Simulation summary

| Formula | Symmetry | Case | Theory | Remark | Result | measured |
|---|---|---|---|---|---|---|
| tetragonal Ti4Fe (100) surface | I4/m, #87 | 14.1 Å film | vdW-DF-cx | doubtful: it includes the strain energy of another functional's geometry | surface energy σ 2.5 J/m² | - |
| monoclinic NbIr (001) surface | P21/m, #11 | 4.9 Å film | HSE06 | - | calculated energy band gap 0.0 eV | bulk NbIr (phase not stated): band gap 0 eV (a metal, no gap) |
| hexagonal SrPd2Ga (10-10) surface | P63/mmc, #194 | 11.3 Å film | r2SCAN | - | work function φ 3.3 eV | - |
| YRhGe | Pnma | - | LDA | - | electronic DOS in a window of about ±0.4 eV centered on the Fermi energy 0.540 states/eV per atom | - |
| orthorhombic CaNi2P4 (010) surface | Fddd, #70 | 4.6 Å film | WC | doubtful | electronic DOS in a window of about ±0.2 eV centered on the Fermi energy 0.451 states/eV per atom | - |
| monoclinic WCo5 | Pm, #6 | - | PBEsol+DMFT | - | maximum PM-phase persistent d-shell moment 0.625 Bohr magnetons; largest equal-time local magnetic moment of any d shell 1.597 Bohr magnetons; quasiparticle mass enhancement 1/Z 1.872 | - |
| hexagonal LaYPd4Al2 | P-6m2, #187 | zinc on the aluminum site, 1 in 8 | r2SCAN | - | electronic DOS in a window of about ±0.4 eV centered on the Fermi energy 0.518 states/eV per atom | - |
| tetragonal CoAgCu4 | P4mm, #99 | neutral silver-on-cobalt antisite defect, 54-atom cell | r²SCAN+rVV10 | - | electronic DOS in a window of about ±0.4 eV centered on the Fermi energy 0.400 states/eV per atom; spin polarization near the Fermi level -27.90 %; total spin magnetic moment of the cell 14.17 Bohr magnetons; maximum site-projected spin moment 1.911 Bohr magnetons | - |
| orthorhombic AgTe3I | Pmna, #53 | selenium on the tellurium site (3-fold site), 1 in 24 | rVV10 | - | calculated widest gap in the density of states around E_F 0.900 eV; calculated ε(lowest unoccupied) − ε(highest occupied) 0.900 eV | - |
| rhombohedral InAsF6 (11-20) surface | R-3, #148 | 11.4 Å film | PBEsol | - | electron affinity 4.3 eV | - |
| monoclinic Sb2AsSe2 | C2/m, #12 | - | HSE06+D3(BJ) | - | calculated widest gap in the density of states around E_F 0.317 eV; calculated ε(lowest unoccupied) − ε(highest occupied) 0.317 eV | - |
| CaFAt | P4/nmm | - | PET-MAD-S 1.6+D3(BJ) (machine-learned potential) | - | bulk modulus B_0 21 GPa | - |